{"compound": "NiPt2Zn", "space_group": "#123", "method": "DFT (r2SCAN)", "calculated band gap [eV]": 0.00}
{"compound": "Y2Cr2S5", "space_group": "Pbam", "method": "r2SCAN+rVV10", "remark": "the magnetic order is undecided", "largest atomic moment [μB]": 3.47, "magnetisation [T]": 0.00, "size of the spin polarisation at Fermi level [%]": 0.00, "lead of parallel spins over the best other order [meV per magnetic atom]": -1}